crystal  symmetry  case  theory  remark  result
ordered In0.75Al0.25As  P-43m  substitutional boron impurity at the aluminum site (BAl), chemically ordered alloy, elemental reservoirs (Δμi = 0 for all species)  r2SCAN+rVV10 with HSE06 band edges  not checked against measurements  formation energy with Fermi level in mid gap 2.41 eV; most stable charge with Fermi level in mid gap 0.00 e
tellurobismuthite (bismuth(III) telluride)  -  substitutional carbon impurity at the tellurium site (CTe), Wyckoff site 6c, coordinated by 3 Bi and 2 Te at an average distance of 3.36 Å, chemical potentials set to those of the pure elements  r2SCAN+rVV10 with HSE06 band edges  not checked against measurements  formation energy with Fermi level in mid gap 5.08 eV; most stable charge with Fermi level in mid gap -1 e
ZrO2  Pca21  interstitial B, with the pure elements as reservoirs  rev-vdW-DF2 with HSE06 band edges  a lower state may be missing; not checked against measurements  formation energy with Fermi level in mid gap 0.27 eV; most stable charge with Fermi level in mid gap 3 e
tetragonal rutile stannic oxide  -  substitutional hafnium impurity at the tin site (HfSn), using elemental reference phases for the atomic chemical potentials  hybrid DFT (HSE06)  a hybrid suits this metal reservoir poorly; not checked against measurements  formation energy with Fermi level in mid gap -5.57 eV; most stable charge with Fermi level in mid gap 0.00 e; formation energy with Fermi level at valence band top (charge 0) -5.57 eV
4H-carborundum  -  chlorine at an interstitial site (Cl_i), using elemental reference phases for the atomic chemical potentials  r2SCAN with HSE06 band edges  a lower state may be missing; not checked against measurements  formation energy with Fermi level in mid gap 8.24 eV; most stable charge with Fermi level in mid gap 1 e
rhombohedral lanthanum aluminum oxide  R-3c  substitutional tin impurity at the aluminum site (SnAl), using elemental reference phases for the atomic chemical potentials  r2SCAN with HSE06 band edges  not checked against measurements  formation energy with Fermi level in mid gap 4.98 eV; most stable charge with Fermi level in mid gap 1 e
wurtzite ZnO  P63mc  C on Zn's site, with the pure elements as reservoirs  rev-vdW-DF2 with HSE06 band edges  not checked against measurements  formation energy with Fermi level in mid gap 1.95 eV; most stable charge with Fermi level in mid gap 2 e
ordered Ge0.25Si0.75  P-4m2  substitutional yttrium impurity at the germanium site (YGe), chemically ordered alloy, elemental reservoirs (Δμi = 0 for all species)  hybrid DFT (HSE06)  a hybrid suits this metal reservoir poorly; not checked against measurements  formation energy with Fermi level in mid gap 2.28 eV; most stable charge with Fermi level in mid gap -1 e; formation energy with Fermi level at valence band top (charge 0) 2.46 eV; formation energy with Fermi level at valence band top (charge -1) 2.74 eV